Calculated properties

wurtzite aluminium nitride, interstitial Mo diffusion, q = +2, unpaired electrons: 2 by HSE06 => energy barrier for migration within the (0 0 1) plane 2.30 eV
4H-carborundum, vacancy-mediated Al diffusion on the Si sublattice, q = -1, unpaired electrons: 2 by r2SCAN (remark: this method missed its lab check) => (0 0 1) in-plane migration barrier 4.77 eV
diamond-cubic germanium, interstitial O diffusion, q = 0 by CCSD(T) embedded in RPA+ (remark: At the highest saddle the closed shell isn't the lowest electronic state; HSE06's gap at that k-point is only 0.46 eV in one structure, and the RPA is unsure at small gaps; The program warned of gap_may_close; The program warned of embedding_orbital_count_uncertain and gap_may_close) => ΔEm for three-dimensional migration 2.11 eV
HfO2 in Pca21, H migration by the interstitial mechanism, polar orthorhombic, charge -1 by r2SCAN => barrier to migration in the [1 0 0] direction 0.77 eV, activation barrier for migration along the (0 1 0) plane (upper bound) 1.84 eV, Em (3D, upper bound) 1.97 eV
In2O3 in Ia-3, Ga migration by the interstitial mechanism, bixbyite, charge +3 by r2SCAN => ΔEm for 3D migration 1.01 eV
rock salt magnesium monoxide, vacancy-mediated In diffusion on the Mg sublattice, q = -1 by RPA+ on HSE06's orbitals (remark: this method missed its lab check) => ΔEm for three-dimensional migration 2.35 eV
anatase titanium(IV) oxide, interstitial B diffusion, q = +3 by CCSD(T) embedded in RPA+ (remark: this method missed its lab check) => ΔEm for three-dimensional migration 1.35 eV
zinc blende gallium monoarsenide, interstitial Br diffusion, q = +1 by HSE06 => ΔEm for 3D migration 1.16 eV
hexagonal boron nitride, interstitial Co diffusion, q = +1, unpaired electrons: 2 by r2SCAN => energy barrier for migration within the (0 0 1) plane 0.76 eV
tetragonal strontium titanium trioxide, interstitial Cl diffusion, q = -1 by r2SCAN (remark: this method missed its lab check) => ΔEm for three-dimensional migration 1.63 eV
SnO, Cl migration by the interstitial mechanism, tetragonal, charge -1 by HSE06 (remark: this method missed its lab check) => (0 0 1) in-plane migration barrier 0.08 eV
rhombohedral yttrium oxide fluoride, interstitial C diffusion, q = +4 by r2SCAN (remark: In r2SCAN a form with the displaced host atom further from the guest, or the host further rearranged, lies up to 0.2 eV below the lowest compact form; In r2SCAN the search met a form with two or more host atoms on other elements' sites, 1.8 eV under the path's top; this method missed its lab check) => (0 0 1) in-plane migration barrier 1.39 eV